{"compound": "K3Na3Bi2", "space_group": "P3m1", "method": "PBEsol", "Voigt–Reuss–Hill shear modulus [GPa]": 8.20, "polycrystalline Young's modulus (Hill) [GPa]": 20.68, "stiffness matrix element C11 [GPa]": 29.03, "stiffness matrix element C12 [GPa]": 10.49, "stiffness matrix element C13 [GPa]": 6.15, "stiffness matrix element C33 [GPa]": 26.71}
{"compound": "LaYGeSe", "space_group": "R3m", "system": "neutral Se monovacancy, 28-atom supercell, elemental reference states", "method": "PBEsol", "E_f [eV]": 4.50}
{"compound": "As2OS2", "space_group": "P1", "system": "neutral O monovacancy (site 2 of 2), 30-atom supercell, elemental reference states", "method": "rVV10", "E_f [eV]": 2.73}
{"compound": "Ca3EuBi2Sb4", "space_group": "Cm", "method": "HSE06", "remark": "doubtful: it includes the strain energy of another functional's geometry", "excess enthalpy over a mechanical mixture of Immm Ca2BiSb2 and Immm Eu2BiSb2 [meV/atom]": -0.719}
{"compound": "Ca6Au5Cu", "space_group": "C2/m", "system": "neutral Cu on the Ca site (next to 6 Au and 2 Cu), 36-atom supercell, elemental reference states", "method": "SevenNet-l3i5 (machine-learned potential)", "E_f [eV]": 1.43}
{"compound": "Pt4Pd5Zn4", "system": "(110) surface slab, ca. 14 Å thick, in the ordered crystal's own setting, outermost Pt sites occupied by Ir", "method": "r2SCAN", "magnetization M [Bohr magnetons per atom]": 0.12}
{"compound": "Cr3Si-type Nb3Rh", "system": "Sn-for-Rh substitution, 1-in-8 replacement", "method": "PBEsol", "substitution energy E_sub [eV]": 0.52}
{"compound": "Ca2Cu2AsSb", "space_group": "P-6m2", "method": "MACE-MPA-0 (machine-learned potential)", "stiffness matrix element C44 [GPa]": 34.95, "ν_H": 0.247, "polycrystalline P-wave velocity [km/s]": 4.494, "polycrystalline transverse sound velocity [km/s]": 2.607, "elastic Debye temperature θ_D [K]": 307.1}
{"compound": "KTlPb2Br6", "space_group": "R3", "system": "Te substituting for Br (site 1 of 2), 1 in 18", "method": "HSE06", "computed largest E_g near the Fermi energy [eV]": 1.825, "computed energy gap between occupied and unoccupied states [eV]": 0.977, "net spin magnetisation per cell [μB]": 1, "maximum local spin moment [μB]": 0.540}
{"compound": "K4ZnBi2", "space_group": "C2221", "system": "As-for-Bi substitution, 1-in-8 replacement", "method": "HSE06", "computed largest E_g near the Fermi energy [eV]": 0.957, "computed energy gap between occupied and unoccupied states [eV]": 0.957}
{"compound": "Mg4As7P", "space_group": "P1", "method": "r2SCAN", "CBM effective mass [m_0]": 0.47}
{"compound": "Zr2ZnGa3", "space_group": "R-3m", "method": "HSEsol+SOC", "electronic DOS in a window of about ±0.4 eV centered on the Fermi energy [states/eV per atom]": 0.382}